Simulation summary

Crystal & Space group & System & Method & Remark & Result \\
\hline
4H-SiC & P63mc & F on C's site next to Ga on Si's site, 4H polytype, charge +1, spin 1/2, on the hexagonal site of Si and the quasi-cubic site of C, about C1 symmetry, nucleus: Si with 4 C at 1.87 to 1.90 Å, 2.92 Å from the atom with the most spin & hybrid DFT (HSE06) & this charge is never the stable one & spin-up minus spin-down electron count in the atom's Voronoi cell 0.023 electrons; s-projected spin magnetization within the atom's PAW sphere 0.004 electrons; l = 1 component of the spin population in the atom's PAW sphere 0.004 electrons; atomic d spin population ρ$_d$ (PAW sphere) 0.004 electrons \\
monoclinic hafnium oxide & P2$_1$/c & C$_{\mathrm{O}}$–Lu$_{\mathrm{Hf}}$ pair, charge +2, spin 1/2, on the O site with 3 Hf at a mean 2.08 Å, about C1 symmetry, nucleus: Lu with 6 O at 2.13 to 2.28 Å and 1 C at 2.65 Å, part of the defect, 2.65 Å from the atom with the most spin & hybrid DFT (HSE06) & - & spin-up minus spin-down electron count in the atom's Voronoi cell 0.000 electrons; atomic d spin population ρ$_d$ (PAW sphere) -0.001 electrons; f-orbital spin population in the atom's PAW sphere 0.001 electrons \\
diamond cubic silicon & - & Sn$_{\mathrm{Si}}$–Co$_{\mathrm{i}}$ pair, charge +1, spin 1, about C2v symmetry, nucleus: Si with 3 Si at 2.34 to 2.37 Å, 1 Co at 2.49 Å and 1 Sn at 2.57 Å, 2.49 Å from the atom with the most spin, mean of 2 alike & PBEsol on HSE06 geometries & - & spin-up minus spin-down electron count in the atom's Voronoi cell 0.056 electrons \\
zinc-blende gallium arsenide & F-43m & Ga$_{\mathrm{As}}$–S$_{\mathrm{As}}$ pair, charge +1, spin 1, about Cs symmetry, nucleus: Ga with 1 Ga at 2.39 Å, 2 As at 2.47 Å and 1 S at 2.50 Å, 2.39 Å from the atom with the most spin & PBEsol on HSE06 geometries & the ground state is unsure & spin-up minus spin-down electron count in the atom's Voronoi cell 0.015 electrons \\